First-principles data

| formula | space group | case | functional | result |
|---|---|---|---|---|
| ordered Ge0.4375Si0.5625 | Pm | temperature: 300 K | r2SCAN meta-GGA | lattice contribution to the thermal conductivity along a within one grain of size 100 nm 5.2 W/m-K; lattice thermal conductivity κL of an individual 100 nm crystallite along the b axis 16 W/m-K; phonon thermal conductivity in the c direction inside one 100 nm grain 5.3 W/m-K |
| TaVO4 | I41md | - | r2SCAN+U | average on-site force constant of Ta 419 N/m; average on-site force constant of V 291 N/m; average on-site force constant of O 221 N/m |
| Zn2Si2SbAs3 | C2 | - | r2SCAN meta-GGA | average on-site force constant of Zn 103 N/m; average on-site force constant of Si 197 N/m; average on-site force constant of Sb 174 N/m; average on-site force constant of As 173 N/m |
| Al2GeSe | I-42d | - | r2SCAN meta-GGA | square root of the c-axis mean-square displacement (MSD) of Al at 298 K 0.102 Å; root mean square atomic displacement (Al, ⊥ c, 298 K) 0.102 Å; square root of the c-axis mean-square displacement (MSD) of Ge at 298 K 0.095 Å; root mean square atomic displacement (Ge, ⊥ c, 298 K) 0.097 Å; square root of the c-axis mean-square displacement (MSD) of Se at 298 K 0.092 Å; root mean square atomic displacement (Se, ⊥ c, 298 K) 0.091 Å |